| crystal | space group | method | plasma energy of the free electrons [eV] |
|---|---|---|---|
| LiCd$_2$ | #180 | r2SCAN, from the optical spectrum | 6.67 |
| CuSc$_6$S$_8$ | #225 | r2SCAN, from the optical spectrum | 4.04 |
| TiTaN2 | P63/mmc | r2SCAN+rVV10, from the optical spectrum | 4.42 |
| PrTbTe2 | R-3m | r2SCAN+rVV10, from the optical spectrum | 5.24 |
| CaLaO2 | Fd-3m | r2SCAN, from the optical spectrum | 3.66 |
| Ca$_3$Al$_4$ | #71 | r2SCAN, from the optical spectrum | 4.51 |
| ordered Ta$_{0.25}$Nb$_{0.75}$S$_2$ | #187 | r2SCAN, from the optical spectrum | 2.89 |
| Ta2N3 | P-4m2 | r2SCAN+rVV10, from the optical spectrum | 4.05 |